Simulation summary

At the r²SCAN+rVV10 level, the (0001) face of HgBe3I6 [R-3, #148] shows a γ_surf of 0.21 J/m². At the r²SCAN+D4 level, the (21-30) face of boron nitride [P63mc, #186] shows a γ_surf of 2.90 J/m². According to r²SCAN, the (1 3 1) face of W3FeB3 [Cmcm, #63] has a γ_surf of 3.19 J/m². At the r²SCAN level, the (010) surface of TiFeCo [Imma] shows a γ_surf of 2.53 J/m². At the r²SCAN+rVV10 level, the (100) surface of NiAsSe [Pmn21] (no spin) shows a γ_surf of 0.89 J/m². At the r²SCAN level, the (1 1 1) face of MgCoGa2 [Pnma, #62] (spin-unpolarized) shows a γ_surf of 1.28 J/m². At the r²SCAN level, the (10-11) surface of W9C4 [R32] shows a γ_surf of 2.88 J/m². At the r²SCAN level, the (3-2-12) face of La13Ir3O24 [R-3, #148] shows a γ_surf of 0.93 J/m². According to r²SCAN, the (2 1 1) face of Ba2TiSnO6 [Fm-3m, #225] has a γ_surf of 1.19 J/m². According to r²SCAN, the (1 1 0) face of RuTa2O6 [P42/mnm, #136] has a γ_surf of 1.43 J/m². According to r²SCAN, the (11-20) face of Si-wadeite (potassium tetrasilicate) (remark: perhaps lowered by a distortion) has a γ_surf of 1.34 J/m². At the r²SCAN level, the (0001) face of Sc2Zr3Si3 [P63/mcm, #193] shows a γ_surf of 1.71 J/m².